Computed values

With RPBE//r²SCAN+rVV10, we obtain for the etch step (*N)SiF3 + H2O(g) → *NH + SiF3(OH)(g) (H2O breaking the last Si-N back bond; once the site has reacted with 2 HF) on amorphous Si3N4 with NH2 and NH surface densities of 4.3 and 4.3 nm⁻² (initial d(Si-F) = 1.57, 1.58, 1.59 Å and d(Si-N) = 1.68 Å at the reacting Si, 1.68 Å bond broken, cell area 1.16 nm²) (remark: not checked against measurements; its edge-sharing tetrahedra may be unusually reactive; one patch of a glass that a learned potential made; one site of one small amorphous model; the reference surface relaxed to a lower form; the surface is metastable, as it has a lower form) a ΔE (separated reactants → separated products) of -1.04 eV.

With rev-vdW-DF2, we obtain for the bond scission of adsorbed SiCl4 that gives SiCl3* and Cl* on nickel (111) (remark: not checked against measurements) a reaction energy with each species adsorbed separately of -1.59 eV.

With ωB97M-V//r²SCAN+rVV10, we obtain for the reaction SiH2(g) → SiH2* (addition to dangling bonds; one Si atom bonds to the bare site) at a bare C atom on otherwise H-passivated C(110) diamond surface (neighbouring C capped by H, 1.07 nm² simulation cell) (remark: not checked against measurements; a structure isn't fully relaxed) an E_rxn (product vs. separated reactants) of -2.18 eV.

With HSE06-D3(BJ)//r²SCAN+rVV10, we obtain for the reaction O-AlCl2* + H2O → O-AlCl(OH)* + HCl (co-reactant's ligand exchange; following O-H* + AlCl3 → O-AlCl2* + HCl; the grafted Al is bonded to one O and one OH of the surface) on hydroxylated hexagonal-phase La2O3 (0001) (OH coverage = 10.0 nm⁻²) (slab model with a 1.20 nm² lateral cell) (remark: not checked against measurements; other bonds change too) a ΔE_rxn from the separated reactants to the separated products of 0.53 eV, a reaction energy ΔE, separated reactants → adsorbed products (before desorption) of 0.23 eV and a desorption energy E_des (gaseous product) of 0.30 eV.

Calculations on the etch step (*Si)2(*SiH)SiH + H(g) → (*Si)(*SiH)SiH2 + *Si• (H• breaking the Si-Si back bond; biaxially strained by +2%) on Si(100)-(2×1), with one H on each dimer atom (1.23 nm² cell) with RPBE//r²SCAN+rVV10 (remark: not checked against measurements) yield an energy of reaction (infinitely separated reactants to product) of -0.89 eV.

Calculations on the etch step (*Br)2(*O)2(*OH)Zn → the surface without it + ZnBr2(g) (ZnBr2 leaving; once the site has reacted with 2 HBr) on clean (10-10) facet of wurtzite-structure ZnO (periodic surface cell, 1.34 nm² in area) with r²SCAN+rVV10 (remark: not checked against measurements) yield an energy change of reaction through to fully separated products of 3.16 eV and a desorption energy of the product molecule of 2.97 eV.

Calculations on the reaction HCl* → Cl* + H* on Si-terminated PtSi(011) (axes b < a < c) precovered with 6.3 Cl per nm² (slab area 1.58 × 10⁻¹⁴ cm² per cell) with rev-vdW-DF2 (remark: not checked against measurements; the layer rearranges into a higher form than its reference, and a lower one may exist; the surface itself rearranges) yield a reaction energy with each species adsorbed separately of -0.05 eV.

Calculations on Si2H6* → SiH3SiH2* + H* on Ni/Si-terminated NiSi(111) with 1.9 Cp/nm² preadsorbed (slab area 1.54 × 10⁻¹⁴ cm² per cell) with optB88-vdW//rev-vdW-DF2 (remark: not checked against measurements) yield a reaction energy with each species adsorbed separately of -1.37 eV.

With rev-vdW-DF2, we obtain for the reaction Hf(N(CH3)2)3(NH2)* → Hf(N(CH3)2)3(NH)* + H* on Hf/N-terminated HfN(100) (remark: this method puts whole depositions too far uphill) a reaction energy with each species adsorbed separately of -0.39 eV.

With rev-vdW-DF2//r²SCAN+rVV10, we obtain for the reaction O-BMe2* + O3 → O-BMe(OOOMe)* (oxidant's insertion; following O-H* + BMe3 → O-BMe2* + CH4; the grafted B is bonded to one O of the surface) on alpha-cristobalite SiO2 (101) surface, single silanol coverage 4.9 /nm² (slab model with a 1.63 nm² lateral cell) (remark: not checked against measurements; other bonds change too) an E_rxn (product vs. separated reactants) of -3.01 eV.

With r²SCAN+rVV10//rev-vdW-DF2, we obtain for CC(O)CHC(C)O* → CCCHC(C)O* + O* on η2-CuAl(001) (Al/Cu-terminated, axis convention b < c < a) (remark: not checked against measurements; the surface itself rearranges) a reaction energy with each species adsorbed separately of -0.66 eV.

Calculations on the surface dissociation step SiH4* + * → SiH3* + H* on Si/Ti-terminated Ti5Si3(0001) with r²SCAN+rVV10//rev-vdW-DF2 (remark: not checked against measurements; run without spin, with rev-vdW-DF2's change with spin added; the program warned about an electronic state) yield a reaction energy with each species adsorbed separately of -1.08 eV.

Calculations on SiI3OC(CH3)(CHC(CH3)(O))* → acac* + SiI3* on Co/Si-terminated CoSi2(110) (acac: acetylacetonate) with optB88-vdW//rev-vdW-DF2 (remark: not checked against measurements; a lower, chelated state may have been missed) yield a reaction energy with each species adsorbed separately of -1.07 eV.

Calculations on the reaction O-H* + Ga2Cl6 → O-Ga2Cl5* + HCl (first ligand exchange) on hydroxyl-terminated α-Al2O3(0001), 15.3 bridging OH per nm² (slab model with a 1.37 nm² lateral cell) with rev-vdW-DF2//r²SCAN+rVV10 (remark: not checked against measurements; other bonds change too) yield a ΔE_rxn from the separated reactants to the separated products of -0.88 eV, a reaction energy ΔE, separated reactants → adsorbed products (before desorption) of -1.59 eV and a desorption energy E_des (gaseous product) of 0.71 eV.

With rev-vdW-DF2, we obtain for the reaction NiCpN* → Ni(Cp)* + N* on Al-terminated NiAl(100) (remark: this method puts whole depositions too far uphill) a reaction energy with each species adsorbed separately of -1.24 eV.

Calculations on the reaction NH3* + F* → NH2* + HF* on Si-terminated Mo5Si3(110) with optB88-vdW//rev-vdW-DF2 (remark: not checked against measurements) yield a reaction energy with each species adsorbed separately of 0.65 eV.

With rev-vdW-DF2 on r²SCAN+rVV10 geometries, we obtain for the reaction Y-O + NH3 → Y-NH2 + H-O of one molecule with one Y-O bond in amorphous Y2O3 (at one 2.21 Å bond picked as typical, with the attacked Y bonded to 6 O, and the leaving O to 4 Y at angles of 94°, 106° and 132° to the bond) (remark: the same calculation in r2SCAN+rVV10 missed its lab check on reaction energies; a learned potential made the glass; other bonds change too; the search is unsure in glasses with a metal; the attacked bond doesn't fully break; includes a lasting rearrangement of the glass) a reaction energy relative to the gas-phase molecule and the pristine glass (negative = exothermic) of 1.55 eV.

Calculations on the reaction WF6 → WF5* + F* (dissociative adsorption) on (2×1)-O/W(110) with 1/2 ML of O at 3-fold sites (slab model with a 1.13 nm² lateral cell) with RPBE//r²SCAN+rVV10 (remark: not checked against measurements; a structure isn't fully relaxed) yield an E_rxn (product vs. separated reactants) of 0.50 eV.

Calculations on the reaction Ti(N(CH3)2)Cl* → Ti(N(CH3)2)* + Cl* on Si/Ti-terminated C54-TiSi2(131) (axes a < b < c) with r²SCAN+rVV10//rev-vdW-DF2 (remark: this method puts whole depositions too far uphill) yield a reaction energy with each species adsorbed separately of 1.14 eV.

With optB88-vdW//rev-vdW-DF2, we obtain for RuF5* ⟶ RuF4* + F* on a 11.2 nm⁻² F-precovered, Al-terminated RuAl(100) surface (slab area 1.07 × 10⁻¹⁴ cm² per cell) (remark: this method puts whole depositions too far uphill; the surface itself rearranges; the layer rearranges into a higher form than its reference, and a lower one may exist) a reaction energy with each species adsorbed separately of -1.36 eV.

Calculations on the step in which adsorbed CH2C(O)CHCHCHCH and adsorbed O react to give adsorbed CH2C(O)CHCHCHC and adsorbed OH on Pt(111) with r²SCAN+rVV10//rev-vdW-DF2 (remark: not checked against measurements) yield a reaction energy with each species adsorbed separately of 0.03 eV.

With r²SCAN+rVV10//rev-vdW-DF2, we obtain for the reaction CH3OH* → CH2OH* + H* on Rh(211) precovered with 1.7 (Cp) per nm² (1.78 nm² cell) (remark: not checked against measurements; the search may have missed a lower arrangement of the layer; the slab's lower magnetic state isn't used) a reaction energy with each species adsorbed separately of -0.49 eV.

With HSE06-D3(BJ)//r²SCAN+rVV10 with a CCSD(T) cluster correction, we obtain for the etch step (*Si)3CH + F(g) → (*Si)3C• + HF(g) (F• taking H) on fully H-passivated 4H-SiC(000-1) surface, with one H bonded to every outermost C atom (periodic surface cell, 0.98 nm² in area) (remark: not checked against measurements; on the hexagonally stacked one of this polytype's two terraces) a ΔE_rxn (separated reactants → separated products) of -1.49 eV, a reaction energy before product desorption, relative to the separated reactants of -1.83 eV and a desorption energy of the product molecule of 0.34 eV.

Calculations on the dissociation step *cyclo[CH(SiH3)CHCHCHCH] → *C5H5 + *SiH3 on HfSi(210) (Si-terminated, axes b < c < a) with RPBE//rev-vdW-DF2 (remark: not checked against measurements) yield a reaction energy with each species adsorbed separately of -0.63 eV.

With PBE0-D3(BJ) on r²SCAN+rVV10 geometries, we obtain for the reaction Ca-O + H2 → Ca-H + H-O of one molecule with one Ca-O bond in amorphous CaMgSi2O6 (at one 2.36 Å bond picked as typical, with the attacked Ca bonded to 6 O, and the leaving O to 1 Si, 1 Mg and 1 Ca at angles of 104° and 129° to the bond) (remark: the same calculation in r2SCAN+rVV10 missed its lab check on reaction energies; a learned potential made the glass; other bonds change too; the search is unsure in glasses with a metal; the attacked bond doesn't fully break) a reaction energy relative to the gas-phase molecule and the pristine glass (negative = exothermic) of 2.20 eV.

With optB88-vdW//rev-vdW-DF2, we obtain for C2H2* dissociation to 2 CH* on Ir(100) (remark: not checked against measurements) a reaction energy with each species adsorbed separately of -0.34 eV.

With PBE0-D3(BJ) on r²SCAN+rVV10 geometries, we obtain for the reaction Si-O + HF → Si-F + H-O of one molecule with one Si-O bond in amorphous phase of La2Si2O7 (averaged over 3 representative bonds) (remark: the same calculation in r2SCAN+rVV10 missed its lab check on reaction energies; a learned potential made the glass; the search is unsure in glasses with a metal; many such bonds gave no path; at some sites the attacked bond doesn't fully break) a reaction energy relative to the gas-phase molecule and the pristine glass (negative = exothermic) of 0.37 eV.

Calculations on the reaction Si3H8* → SiH3SiH2SiH2* + H* on Si-terminated Mo3Si(110) precovered with 7.4 Br per nm² (1.35 nm² cell) with r²SCAN+rVV10//rev-vdW-DF2 (remark: not checked against measurements; it may split as it lands) yield a reaction energy with each species adsorbed separately of 0.24 eV.

With r²SCAN+rVV10, we obtain for the reaction Nb-O + NH3 → Nb-NH2 + H-O of one molecule with one Nb-O bond in amorphous phase of Nb2O5 (at a typical 2.01 Å bond making Nb–O–Nb angles of 105° and 124°, target Nb bonded to 5 O, leaving O to 3 Nb) (remark: this method missed its lab check on reaction energies; a learned potential made the glass; other bonds change too; the search is unsure in glasses with a metal) a reaction energy relative to the gas-phase molecule and the pristine glass (negative = exothermic) of 0.35 eV.

With r²SCAN on r²SCAN+rVV10 geometries, we obtain for the reaction Si-O + HCl → Si-Cl + H-O of one molecule with one Si-O bond in amorphous phase of MgSiO3 (attack on Si with 4 O ligands, at one bond of length 1.63 Å selected for a low TS, leaving O attached to 1 Si and 2 Mg at 113° and 127° relative to the bond) (remark: the same calculation in r2SCAN+rVV10 missed its lab check on reaction energies; a learned potential made the glass; other bonds change too; the search is unsure in glasses with a metal; the molecule falls apart with no barrier; the attacked bond doesn't fully break) a reaction energy relative to the gas-phase molecule and the pristine glass (negative = exothermic) of 0.56 eV.

With r²SCAN+rVV10, we obtain for the reaction Mg(C5H5)2(g) + NH2* → NH(MgC5H5)* + C5H6(g) (exchange with a surface group; the two bonds swap partners) at a surface Al atom on otherwise clean (10-10)-oriented AlN surface (neighbouring N capped by H, 1.23 nm² simulation cell) (remark: not checked against measurements) a ΔE_rxn from the separated reactants to the separated products of 0.79 eV, a reaction energy ΔE, separated reactants → adsorbed products (before desorption) of -0.50 eV and a desorption energy E_des (gaseous product) of 1.29 eV.

Calculations on the reaction cyclo[CH2CH2CH2CHCHCH]* → chd* + H* on Mo/Si-terminated tetragonal MoSi2(110) (chd: 1,3-cyclohexadiene) with rev-vdW-DF2 (remark: not checked against measurements) yield a reaction energy with each species adsorbed separately of -0.08 eV.